| Compound | System | Method | Remark | Quadrupole coupling C_Q of ¹⁷O [MHz] |
|---|---|---|---|---|
| melt-quenched amorphous InGaZnO$_{4}$ (quench rate 270 K/ps) | O atom (bonded to 1 In, 1 Ga and 1 Zn at 1.83 to 2.11 Å), defect-free, quenched sample 1 | LAK on r2SCAN geometries | such values missed their lab check; a learned potential made the glass | 4.77 |